Computed values

DFT-HSE06 run on AgTl2KH4 in Imm2, no. 44 (remark: doubtful: the cell and its end members may not have kept one structure) finished: energy relative to the composition-weighted average of Tl3AgH4 and K3AgH4 in their Imm2 forms = -16.64 meV atom⁻¹